1. layered hexagonal (held flat) Al0.67Sc0.33N with Hf on 4.17% of the cation sites and C on 4.17% of the anion sites, stress-free, one quasi-random Al30Sc16Hf2C2N46 cell: LDA (remark: not checked against measurements) energy relative to the wurtzite phase 33.9 meV per formula unit
2. Sb-substituted AlN in the rocksalt structure (Sb cation-site fraction 8.33%), stress-free, Al44Sb4N48 SQS supercell, one configuration: HSE06 on r2SCAN+rVV10 geometries (remark: the same calculation in r2SCAN+rVV10 missed its lab check) energy relative to the wurtzite phase 434.3 meV per formula unit
3. AlN in the NaCl (B1) structure containing 4.17% boron and 4.17% gadolinium on the metal sites, stress-free, Al44B2Gd2N48 SQS supercell, one configuration: LDA (remark: the same calculation in r2SCAN+rVV10 missed its lab check) energy relative to the wurtzite phase 278.9 meV per formula unit
4. GaN in the NaCl (B1) structure containing 8.33% magnesium and 8.33% tin on the metal sites, stress-free, Ga40Mg4Sn4N48 SQS supercell, one configuration: HSE06 on r2SCAN+rVV10 geometries (remark: the same calculation in r2SCAN+rVV10 missed its lab check) energy relative to the wurtzite phase 775.7 meV per formula unit
5. zinc blende GaN with Mg on 4.17% of the cation sites and Ge on 4.17% of the cation sites, stress-free, one quasi-random Ga44Mg2Ge2N48 cell: LDA (remark: not checked against measurements) energy relative to the wurtzite phase 19.2 meV per formula unit
6. B3-type AlN with cation-site occupancies of 25% Be and 25% Ge, stress-free, Al24Be12Ge12N48 SQS supercell, one configuration: r2SCAN+rVV10 (remark: not checked against measurements) energy relative to the wurtzite phase 15.3 meV per formula unit
7. rock salt AlN with P on 8.33% of the anion sites, stress-free, Al48P4N44 cell: r2SCAN+rVV10 (remark: this method missed its lab check) energy relative to the wurtzite phase 445.7 meV per formula unit
8. layered hexagonal (held flat) AlN with Mg on 25% of the cation sites and Hf on 25% of the cation sites, with the dopants filling adjacent basal planes in turn, Al24Mg12Hf12N48 periodic cell, no epitaxial constraint, relaxed lattice: LDA (remark: not checked against measurements) energy relative to the wurtzite phase -17.5 meV per formula unit
9. planar-constrained hexagonal h-AlN with 4.17% of the cations replaced by In and 4.17% by Gd, stress-free, Al44In2Gd2N48 SQS supercell, one configuration: r2SCAN+rVV10 (remark: not checked against measurements) energy relative to the wurtzite phase 248.5 meV per formula unit
10. GaN in the NaCl (B1) structure containing 12.5% lithium and 25% titanium on the metal sites, stress-free, Ga30Ti12Li6N48 SQS supercell, one configuration: LDA (remark: the same calculation in r2SCAN+rVV10 missed its lab check) energy relative to the wurtzite phase 316.6 meV per formula unit